First-principles data

Compound, Symmetry, Method, Result
lead carbonate, "R32, #155", HSE06 with spin-orbit coupling, difference between the minimum direct gap and the fundamental gap (HSE06+SOC) 0.57 eV; HSE06 VBM valley splitting 0.000 meV; relative weight of the Rashba component in the HSE06 conduction-band-edge spin texture 15 %
Rb4Sr3Bi(CO3)4SF3, "Pmm2, #25", HSE06 with spin-orbit coupling, difference between the minimum direct gap and the fundamental gap (HSE06+SOC) 0.02 eV
IrC3O3Cl, "Pma2, #28", HSE06 with spin-orbit coupling, difference between the minimum direct gap and the fundamental gap (HSE06+SOC) 0.03 eV
BiAsTeSeS, "R3m, #160", HSE06 with spin-orbit coupling, difference between the minimum direct gap and the fundamental gap (HSE06+SOC) 0.00 eV; HSE06 VBM valley splitting 0.000 meV; relative weight of the Rashba component in the HSE06 conduction-band-edge spin texture 100 %
LaBi2Te4I, "P3m1, #156", HSE06 with spin-orbit coupling, difference between the minimum direct gap and the fundamental gap (HSE06+SOC) 0.03 eV; HSE06 VBM valley splitting 0.000 meV